First-principles data

Q: What does r2SCAN+rVV10 give for the polar Pca2₁ phase of ZrO2 with 6.25 cat.% Y and compensating vacancies on 1.56% of O sites ((001) film at +1% biaxial strain, one quasi-random Zr30Y2O63 cell, uniform polarization reversal with the polar and spacer layers swapping roles)?
A: The mean anion travel with respect to the cation sublattice is 0.506 Å and the effective charge of an anion over its travel is -1.93 e.